Calculated properties

## Sc2Ti4Ga3C3 (space group C2/c)
DFT-r2SCAN results
resistivity–mean free path product along the worst axis: 65.9 ×10⁻¹⁶ Ω m²

## Pd<sub>8</sub>In<sub>2</sub>Sb (space group C2/m, monoclinic)
DFT-r2SCAN results
resistivity–mean free path product along the worst axis: 12.5 ×10⁻¹⁶ Ω m²

## YbPdSn<sub>2</sub> (space group Cmcm, orthorhombic)
DFT-r2SCAN results
resistivity–mean free path product along the worst axis: 18.0 ×10⁻¹⁶ Ω m²

## Ca<sub>2</sub>BN (space group C2/m, monoclinic)
r2SCAN+rVV10 results
resistivity–mean free path product along the worst axis: 56.6 ×10⁻¹⁶ Ω m²

## TiCuGaSi (space group P4/nmm)
DFT-r2SCAN results
resistivity–mean free path product along the worst axis: 13.7 ×10⁻¹⁶ Ω m²

## Ag<sub>2</sub>Zn<sub>5</sub> (space group C2/m, monoclinic)
DFT-r2SCAN results
resistivity–mean free path product along the worst axis: 13.8 ×10⁻¹⁶ Ω m²

## Ba<sub>2</sub>Pd<sub>6</sub>SbTe (space group C2/m, monoclinic)
DFT-r2SCAN results
resistivity–mean free path product along the worst axis: 39.4 ×10⁻¹⁶ Ω m²

## Hf4AuC2N (space group R-3m)
DFT-r2SCAN results
resistivity–mean free path product along the worst axis: 33.4 ×10⁻¹⁶ Ω m²